Computed values

PBE+D3(BJ) gives a sheet of beta-GaS (P63/mmc) (2 layers) an average nearest-neighbor distance of 2.342 angstrom, a thickness between the outermost atoms of 12.36 angstrom and an average spacing between neighboring layers of 7.728 angstrom.
DFT (PBEsol) gives MoGeSi(110) surface (I4mm) (9.2 Å film) a surface energy σ of 2.18 J m⁻².